Calculations on tetragonal Tl2HgSnSe4 (I-42m, #121) with r2SCAN+rVV10 yield a density of 7.76 g/cm³ and a cohesive energy of 2.90 eV/atom. As measured, it has a density of 7.7871 g/cm³ (tetragonal, X-ray density). With r²SCAN, we obtain for ScNiGa (P-62m) a density of 6.26 g/cm³, an energy above competing phases of 9 meV/atom, a cohesive energy of 4.51 eV/atom and a states at Fermi level of 0.80 per eV per atom. With r2SCAN+rVV10, we obtain for orthorhombic Cs2PbAs2 (Ibam, #72) a density of 5.07 g/cm³, an energy above competing phases of 95 meV/atom and a cohesive energy of 2.61 eV/atom. Calculations on cubic potassium hexafluoroarsenate (Fm-3m, #225) with r²SCAN yield a density of 2.27 g/cm³, an energy above competing phases of 30 meV/atom and a cohesive energy of 3.74 eV/atom. Calculations on monoclinic BPH3F5 (Cm, #8) with r2SCAN+D4 yield a density of 2.18 g/cm³ and an energy above competing phases of -35 meV/atom. Calculations on orthorhombic silver phosphate (Pmn21, #31) with r²SCAN yield a density of 6.18 g/cm³ and a cohesive energy of 4.13 eV/atom. Measurements on Ag3PO4 (P-43n) find a density of 6.37 g/cm³. Calculations on tetragonal Pb(OH)2·H2O (P4bm, #100) with r2SCAN+rVV10 yield a density of 5.83 g/cm³ and a cohesive energy of 3.65 eV/atom. With r2SCAN+D4, we obtain for orthorhombic NO2Br (Pmmn, #59) a density of 2.60 g/cm³ and an energy above competing phases of 79 meV/atom.